DFT results

WMoGeSi3 (P4mm), neutral tungsten-on-germanium antisite defect (W_Ge), 24-atom supercell, elemental reference states by PET-OMat-S (machine-learned potential) -> E_form 2.0 eV
ordered In0.5Ga0.5Te(11-20) slab (R-3m), film 6.3 angstroms in thickness by DFT (PBEsol) -> surface energy per unit area 0.4 J m-2
Ge5Sn(11-20) slab (P3m1), H-capped slab of thickness 4.1 Å by DFT (PBEsol) -> distance between the slab's top and bottom atomic planes, not counting H 2.177 angstrom, closest contact distance among atoms other than hydrogen 2.431 angstrom
ordered HfSe1.5S0.5, two-dimensional structure by r2SCAN+rVV10 -> valence band maximum below the vacuum level 6.1 eV